DFT results

harmonic transition-state theory on optB88-vdW//rev-vdW-DF2 run on cyclo[C(CH₂)CHCHCHCH]_ads → cyclo[C(CH)CHCHCHCH]_ads + H_ads at the iridium (100) surface (remark: the same calculation in rev-vdW-DF2 missed its lab check on barriers) finished: log10 of the forward rate constant in s⁻¹ at 200 °C = 4.8, log10 of the forward rate constant in s⁻¹ at 300 °C = 6.2, log10 of the forward rate constant in s⁻¹ at 400 °C = 7.2, 300 °C reverse rate constant per site at unit coverages, log10(k/s⁻¹) = 7.0, log10 of the reactive uptake coefficient per gas-surface collision at T = 300 °C = 0.0
harmonic transition-state theory on rev-vdW-DF2 run on the reaction Al(hfac)* → Al* + hfac* on Rh(100), hfac: hexafluoroacetylacetonate (remark: this method missed its lab check on barriers; a lower path, on which other bonds change too, may exist) finished: log10 of the forward rate constant in s⁻¹ at 200 °C = -0.3, log10 of the forward rate constant in s⁻¹ at 300 °C = 2.1, log10 of the forward rate constant in s⁻¹ at 400 °C = 3.7, 300 °C reverse rate constant per site at unit coverages, log10(k/s⁻¹) = 5.2
harmonic transition-state theory on rev-vdW-DF2 run on the reaction CH3CH(CH3)OH* → CH3CH(CH2)OH* + H* on Ru(0001) precovered with 5.9 Cl per nm², 1.02 nm² cell (remark: this method missed its lab check on clean surfaces' barriers; may be too fast, as any rise to the separated fragments isn't counted) finished: log10 of the forward rate constant in s⁻¹ at 200 °C = 5.6, log10 of the forward rate constant in s⁻¹ at 300 °C = 6.6, log10 of the forward rate constant in s⁻¹ at 400 °C = 7.4